Task: estimate the PBEsol + transition-state theory with r²SCAN vibrations result for NbSi2 (P6222, No. 180) (stoichiometric crystal) (remark: the same calculation in r2SCAN missed its lab check on diffusion in compounds; a lower path may exist).
Answer: local Arrhenius slope −kB ∂ln D/∂(1/T) at 300 °C for net-transport, non-tracer D of Si along c 3.34 eV, log₁₀(Dc / cm² s⁻¹) for net Si transport at 100 °C (non-tracer) -46.2, log₁₀(Dc / cm² s⁻¹) for net Si transport at 300 °C (non-tracer) -30.5 and log₁₀(Dc / cm² s⁻¹) for net Si transport at 400 °C (non-tracer) -26.1